Calculated properties

With SevenNet-0 (machine-learned potential), we obtain for Cs4PtO4 (space group C2/m) a volume of 26 Å³ per atom. With PBEsol, we obtain for Bi₄CuPd₃Sr₂ (space group P-4m2) (-2.4% uniaxial deformation along [100], cell otherwise fixed) a density of states within about 0.2 eV of the Fermi level of 0.439 states/eV per atom, an energy relative to the unstrained cell of 3.220 meV/atom and a uniaxial stress, positive in tension of -2.047 GPa. With PBEsol, we obtain for Nb3TiC2Ge2 (space group P3m1) a formation energy of -0.7 eV per atom. With AM05, we obtain for Ni₂ZrSi₅ (space group I4/mmm) a theoretical band gap of 0.0 eV. Calculations on Cu₃V₂Ti₂ (space group P3m1) with HISS yield a volume of 14 Å³ per atom. With PET-MAD-S 1.6 (machine-learned potential), we obtain for lead metastannate (space group R-3) (remark: doubtful: it relaxed to a cell whose proportions differ from the given one's by over 8%) an elastic constant C44 of 13.90 GPa, a Poisson's ratio (Hill average) of 0.255, a longitudinal speed of sound in a polycrystal of 3.158 km/s, a transverse speed of sound in a polycrystal of 1.811 km/s and an elastic Debye temperature of 230.9 K. Calculations on wurtzite-stannite copper zinc germanium sulfide ([010] axis strained uniaxially by +1.6%) with MACE-MPA-0+D3(BJ) (machine-learned potential) yield an energy relative to the unstrained cell of 1.199 meV/atom and a uniaxial stress, positive in tension of 1.316 GPa. With HSEsol, we obtain for Sn₂ScNaO₆ (space group P4/mmm) a theoretical smallest direct gap of 3.989 eV. Calculations on Li4Ta3NbO12 (space group Im-3m) with SevenNet-0 (machine-learned potential) yield a longitudinal speed of sound in a polycrystal of 7.439 km/s, a transverse speed of sound in a polycrystal of 3.965 km/s and an elastic Debye temperature of 567.9 K. Calculations on V₂TiC₂ (space group Immm) with r2SCAN yield a formation energy of -0.8 eV per atom. With MACE-MPA-0 (machine-learned potential), we obtain for Al₆PtCo (space group P-6m2) a formation energy of -0.5 eV per atom. With PBEsol, we obtain for CoMnGe (space group P6₃/mmc) a net magnetic moment of 0.9 μB per atom. Experiment gives it a saturation moment per atom of 0.92 μB (Ni2In type).